Computed values

Compound	Case	Theory	Remark	Activation barrier (from the adsorbed state) [eV]	Transition-state energy (relative to the separated reactants) [eV]
amorphous HfO2 with 6.7 OH per nm²	reaction Ge2H6 → GeH3* + GeH3*, 1.19 nm² cell	ωB97M-V//r2SCAN+rVV10	r2SCAN+rVV10 missed its lab check on barriers; a lower path may exist; one patch of a glass that a learned potential made	1.11	0.43